A substitutional In impurity at the Sn site (InSn) in Ag2CuSn (space group Pmmn) (12.5% In doping) was studied in DFT-r2SCAN, where its lattice parameter a equals 4.643 Å, its lattice parameter b equals 5.755 Å, its unit-cell edge length c equals 5.168 Å, its mean dopant–neighbour distance over the 12 closest atoms equals 2.900 Å and its lattice volume change on a per-atom basis equals -0.309 %.

A neutral Ge-on-Si antisite (site 2 of 6) in Si8CGe7 (space group Cm) (32-atom cell, from the pure elements) was studied in DFT-r2SCAN, where its E_form equals 0.1 eV.

A (100) film of Pd4Au4Bi (about 9 Å thick (on the ordered crystal's own axes), with Cd for the outermost Au) was studied in DFT-PBEsol, where its avg. NN distance rNN equals 2.769 Å, its thickness between the outermost atoms equals 7.283 Å and its distance from a substituent to the closest unsubstituted atom of the slab equals 2.786 Å.

Ag2CdSiS3Te (space group Cm) was studied in optB88-vdW (remark: doubtful: it includes the strain energy of another functional's geometry), where its E_f equals -0.4 eV atom⁻¹.

Within PET-OMat-S (machine-learned potential), the CoSn4(110) surface (space group Ccce) (5.4 Å thick film) is found to have a surface energy σ of 0.4 J m-2.

Neutral antisite Al on the As sublattice (AlAs) in In4AlP3As2 (space group Imm2) (30-atom supercell, referenced to the pure elements) was studied in DFT-HSE06 (remark: doubtful: it includes the strain energy of another functional's geometry), where its E_form equals 3.4 eV.

P substituting for S (site 3 of 3) in Ba2HgS3 (space group Pnma) (8.33% P) was studied in DFT-r2SCAN, where its calculated energy separation between the highest filled and lowest empty states equals 0.000 eV.

Within rVV10, YBiO2I2 (space group P4mm) is found to have a calculated bandgap energy of 1.7 eV.